First-principles data

PdTa (space group P4/mmm, #123) by DFT-PBEsol → lowest optical phonon at the zone centre (negative if imaginary) 130.2 cm⁻¹, resistivity from phonons at 300 K (in the basal plane) 13.83 μΩ cm, resistivity from phonons at 300 K (along c) 12.00 μΩ cm, electron-phonon coupling constant λ 0.479, electrons' mean free path at 300 K 6.065 nm
ZrTaSeTe3 (space group P3m1) by rev-vdW-DF2 → lowest optical phonon at the zone centre (negative if imaginary) 21.57 cm⁻¹
BiCl6CsCu2 (space group R-3, #148), uniaxially strained by -3% along [0001] by r2SCAN+D4 → lowest optical phonon at the zone centre (negative if imaginary) 19.43 cm⁻¹, mean electronic relative permittivity 3.358, long-wavelength refractive index (mean over directions) 1.832, birefringence (extraordinary less ordinary index) -0.310
InNbO4 (indium niobate) (space group Pnc2, #30) by DFT-PBEsol → lowest optical phonon at the zone centre (negative if imaginary) 122.7 cm⁻¹, mean lattice thermal conductivity at 300 K 7.428 W/(m K), mean lattice thermal conductivity at 300 K with a single isotope of each element 7.431 W/(m K)